Simulation summary

r2SCAN predicts that Bi substituting for Te (site 3 of 3) in Hg5SSeTe3 (Cm, no. 8) (1/9 substitution) (remark: doubtful: it includes the strain energy of another functional's geometry) has an energy of substitution of 1.3 eV. MACE-MPA-0 (machine-learned potential) gives Mn substituting for Si in tetragonal diplatinum silicide (1/8 substitution) (remark: doubtful: the cell's symmetry or starting geometry may have kept it from a lower structure) an energy of substitution of 1.7 eV. rev-vdW-DF2 gives As substituting for S (next to 2 Ca and 4 Sn) in CaSn3S4 (calcium tin sulfide) (Cmmm, no. 65) (1/16 substitution) (remark: doubtful: it includes the strain energy of another functional's geometry) an energy of substitution of 1.8 eV. vdW-DF2 predicts that the InPSZn (11-20) surface (R3m, no. 160) (film 16.0 angstroms in thickness) has an electron affinity χ of 4.6 eV. HSEsol gives a (100) film of Hf2Co2In (about 7 Å thick (on the ordered crystal's own axes), with Ni for the outermost Co) a calculated band gap of 0.0 eV. HSE06 predicts that a neutral Al-site vacancy (site 1 of 3) in ScAlN2 (scandium aluminum nitride) (P4mm, no. 99) (48-atom supercell, referenced to the pure elements) (remark: doubtful: it includes the strain energy of another functional's geometry) has a defect formation enthalpy ΔHf of 8.4 eV. BLYP predicts that the magnesium boron nitride (110) surface (P4/mmm, no. 123) (film 8.7 angstroms in thickness) has an ionization potential of 3.6 eV. r2SCAN predicts that Cd substituting for Zn (5-fold site) in La2Zn3AlGe4 (P-4m2) (16.7% Cd) (remark: doubtful) has a density of states within about 0.4 eV of the Fermi energy of 0.390 states/eV per atom. PET-OMAD-S (machine-learned potential) predicts that a neutral Sb-site vacancy in SbSc2Te (R-3m, no. 166) (28-atom supercell, referenced to the pure elements) has a defect formation enthalpy ΔHf of 3.5 eV. r2SCAN predicts that the Ba-Cu-Zn compound BaCuZn2 (R3m, no. 160) has a density of states within about 0.2 eV of the Fermi energy of 0.550 states/eV per atom and a mean magnitude of the group velocity on the Fermi surface of 5.543 10⁵ m/s. r2SCAN predicts that Ni substituting for Co in Al2CoMnRh2Ti2 (P-4m2, no. 115) (1/4 substitution) has a unit-cell edge length a of 4.197 Å, a c-axis length of 5.970 Å, a mean dopant-site bond length (CN = 8) of 2.598 Å and a volume change per atom of 0.252 %. PBEsol gives the (110) surface plane of Th-Ni-Pb compound ThNiPb (F-43m, no. 216) (film 9.3 angstroms in thickness) (remark: doubtful: the gap is so narrow that the bands may be crossed or inverted) a calculated band gap of 0.1 eV. LDA predicts that B2InO6Tl (R-3, no. 148) (remark: doubtful: it includes the strain energy of another functional's geometry) has a mixing energy relative to InBO3 and TlBO3 in the R-3c structure of -2.104 meV atom⁻¹. r2SCAN predicts that Ta2VNi6Zn3 (Cmmm) has a density ρ of 10.72 g/cm^3, an average nearest-neighbour interatomic distance of 2.518 Å, a unit-cell edge length a of 3.782 Å, a b-axis length of 11.36 Å, a c-axis length of 6.934 Å and a V–neighbour distance averaged over the 12 closest atoms of 2.625 Å. r²SCAN+SOC gives a neutral Y vacancy (next to 5 As and 1 Sb) in Y4As3Sb (Cmmm) (32-atom cell, from the pure elements) (remark: doubtful: it includes the strain energy of another functional's geometry) a defect formation enthalpy ΔHf of 6.4 eV. r2SCAN gives the Ti-Co-Al compound Ti5Co4Al (P4/mmm, no. 123) (remark: doubtful: it relaxed to a cell whose proportions differ from the given one's by over 8%) an E_form of -0.4 eV/atom. r²SCAN+rVV10 predicts that a neutral Pd-site vacancy (site 2 of 2) in Pd2S3Se (Pc, no. 7) (24-atom supercell, referenced to the pure elements) has a defect formation enthalpy ΔHf of 1.9 eV. r²SCAN+SOC predicts that Mg5AuZn2 (I4/mcm) has a density of states within about 0.4 eV of the Fermi energy of 0.282 states/eV per atom. r²SCAN-L predicts that BrILi2 (I-42d, no. 122) has an effective mass of electrons of 0.40 mₑ. r2SCAN gives LaCoGe2 (lanthanum cobalt germanide) (Cmcm, no. 63) an E_form of -0.7 eV/atom. r²SCAN+SOC predicts that Ti substituting for Sc (site 3 of 3) in Sc-Zr-Ru compound Sc5ZrRu6 (C2/m, no. 12) (1/10 substitution) (remark: doubtful: it includes the strain energy of another functional's geometry) has an energy of substitution of -0.5 eV. HISS predicts that a (100) film of Sr2Ni3 (about 8 Å thick, with Eu for the outermost Sr) has a total magnetic moment per atom of 1.9 μB/atom. HSE06 predicts that Co3Ni2ZnSi9 (cobalt nickel zinc silicide) (C2/m, no. 12) (short dopant–dopant distance) (remark: doubtful: it includes the strain energy of another functional's geometry) has a defect pairing energy (negative when pairing is favourable) of 0.048 eV. SevenNet-0+D3(BJ) (machine-learned potential) gives Sb substituting for P in PH4I (P4/nmm) (1 in 8) an energy of substitution of 2.7 eV.